compound & symmetry & system & theory & remark & result \\
\hline
HfTi$_{2}$O & Cmmm & - & HSE06 & doubtful: it includes the strain energy of another functional's geometry & formation energy per atom -1.50 eV atom⁻¹ \\
YAgS$_{2}$(001) surface & P-42$_{1}$m & thickness t = 12.2 Å & r2SCAN & - & IP 5.52 eV \\
Hg4TeSO8 & P2 & - & r2SCAN+D3(BJ) & - & formation energy per atom -0.88 eV atom⁻¹ \\
Pt4Au & I4/m & (110) surface, 13.3 Å film & optPBE-vdW & - & D(E) averaged from about 0.2 eV below to about 0.2 eV above E$_{F}$ 1.500 states/eV per atom \\
Mn$_{4}$Al$_{3}$Zn & I4/mmm & - & PBEsol+DMFT & - & largest persistent d-electron local moment in the paramagnet 2.696 Bohr magnetons; max. d-shell μ$_{inst}$ 3.058 Bohr magnetons \\
Cd$_{3}$SnSe$_{4}$(100) surface & I-42m & thickness t = 6.2 Å & N12 & doubtful: it includes the strain energy of another functional's geometry & surface energy γ 0.40 J/m2 \\
L12 Pd$_{3}$Sn & - & Mo atom occupying a Pd lattice site (MoPd), 1 in every 24 substituted & MACE-MPA-0+D3(BJ) (machine-learned potential) & - & energy of substitution 1.98 eV \\
In6P2As3Sb & C2 & neutral Sb-on-P antisite (site 1 of 2), 36-atom cell & r2SCAN & - & average outward displacement of the defect's nearest neighbors 0.184 Å; max. displacement of host atoms 0.193 Å \\
Sc$_{4}$As$_{3}$Te & Cmmm & - & HSE06 & - & D(E) averaged from about 0.4 eV below to about 0.4 eV above E$_{F}$ 0.233 states/eV per atom \\
Ta$_{6}$Mo$_{5}$Co(001) surface & Immm & thickness t = 13.5 Å & MACE-MPA-0 (machine-learned potential) & - & surface energy γ 2.83 J/m2 \\
Ta$_{2}$AuAl(110) surface & P4mm & thickness t = 8.0 Å & PBEsol & - & D(E) averaged from about 0.2 eV below to about 0.2 eV above E$_{F}$ 0.808 states/eV per atom \\
Hf$_{5}$Co$_{4}$Pd & P4/mmm & - & r2SCAN & - & D(E) averaged from about 0.2 eV below to about 0.2 eV above E$_{F}$ 0.569 states/eV per atom; spin polarisation in the vicinity of the Fermi level 34.01 %; highest spin moment of any atom 1.489 Bohr magnetons \\